Computed values

orthorhombic TaW3Mo4 in Pmmm, orthorhombic, molybdenum-site rhenium (next to 8 W), 1-in-16 replacement
functional: r²SCAN+SOC
remark: doubtful: it includes the strain energy of another functional's geometry
energy of substitution: -0.13 eV

trigonal MgZn5S3Te3 in P3m1, trigonal, sulfur-site iodine (next to 4 Zn), 1-in-9 replacement
functional: LDA
remark: doubtful: it includes the strain energy of another functional's geometry
energy of substitution: 1.28 eV

orthorhombic Ba2PtPd3Ga4 in C222, orthorhombic, palladium-site silver (5-fold site), 1-in-9 replacement
functional: GGA-PBEsol
energy of substitution: 0.93 eV

trigonal LiMn3S4F2 in P-3m1, trigonal, manganese-site tin (next to 3 F and 3 S), 1-in-9 replacement
functional: rVV10
energy of substitution: 1.03 eV

Ti2WMoC3 in P1, Hf substituting for Ti (site 2 of 2), 1 in 8
functional: r²SCAN
energy of substitution: 0.25 eV

orthorhombic silver tetrathiophosphate in Pmn21, orthorhombic, silver-site germanium (site 1 of 2), 1-in-12 replacement
functional: HSE
remark: doubtful: it includes the strain energy of another functional's geometry
energy of substitution: 1.80 eV

MgTl2MnF6 in Fm-3m, S substituting for F, 1 in 18
functional: SOGGA
remark: doubtful: it includes the strain energy of another functional's geometry
energy of substitution: 4.08 eV

D019 trititanium aluminide, titanium-site germanium, 1-in-18 replacement
functional: MS-B86bl
remark: doubtful: it includes the strain energy of another functional's geometry
energy of substitution: -0.57 eV

δ′-dititanium nitride, titanium-site indium, 1-in-20 replacement
functional: r²SCAN
energy of substitution: 3.51 eV

trigonal ZrPtSe2Te2 in P3m1, trigonal, selenium-site bismuth (next to 3 Zr), 1-in-8 replacement
functional: LDA
remark: doubtful: it includes the strain energy of another functional's geometry
energy of substitution: 1.97 eV

triclinic Ca2AlGeP in P-1, triclinic, aluminum-site silicon, 1-in-6 replacement
functional: r²SCAN
energy of substitution: 1.02 eV

chalcopyrite magnesium silicon arsenide, silicon-site germanium, 1-in-16 replacement
functional: GGA-PBEsol
energy of substitution: 0.24 eV

triclinic Ir3Cu4Al3 in P-1, triclinic, copper-site zinc (next to 4 Al, 4 Cu and 3 Ir), 1-in-12 replacement
functional: GGA-PBEsol
energy of substitution: -0.12 eV

3R β-CuCNS in R3m, rhombohedral, copper-site tungsten, 1-in-8 replacement
functional: HSE
remark: doubtful: it includes the strain energy of another functional's geometry
energy of substitution: 4.89 eV

Al8P7As in Amm2, Pb substituting for Al (site 6 of 6), 1 in 16
functional: GGA-PBEsol
energy of substitution: 2.29 eV

hexagonal SrCuBi in P-6m2, hexagonal, bismuth-site antimony, 1-in-8 replacement
functional: PET-MAD-S 1.6 (machine-learned potential)
energy of substitution: -0.53 eV

rock-salt zirconium monocarbide in Fm-3m, cubic, zirconium-site niobium, 1-in-16 replacement
functional: OFR2
remark: doubtful: it includes the strain energy of another functional's geometry
energy of substitution: 0.54 eV

AgInSeTe in R3m, Br substituting for Te, 1 in 7
functional: PET-OMat-S (machine-learned potential)
energy of substitution: -0.71 eV

cubic ReSTe in F-43m, cubic, rhenium-site germanium, 1-in-16 replacement
functional: HSE
remark: doubtful: it includes the strain energy of another functional's geometry
energy of substitution: 1.99 eV

trigonal Ba3TiSn2O9 in P-3m1, trigonal, tin-site gallium, 1-in-4 replacement
functional: HSE
remark: doubtful: it includes the strain energy of another functional's geometry
energy of substitution: 2.25 eV

orthorhombic MgCu2O3 in Pmmn, orthorhombic, magnesium-site iridium, 1-in-8 replacement
functional: r²SCAN
remark: doubtful
energy of substitution: 4.40 eV

InGa3N2As2 in Cmm2, O substituting for N, 1 in 8
functional: r²SCAN
energy of substitution: -2.74 eV

rhombohedral Rh3Te8 in R-3, rhombohedral, tellurium-site phosphorus (4-fold site), 1-in-24 replacement
functional: HSE
remark: doubtful: it includes the strain energy of another functional's geometry
energy of substitution: 0.15 eV

GdBiO4 in C2/c, Sb substituting for Bi, 1 in 4
functional: GGA-PBEsol
energy of substitution: -1.95 eV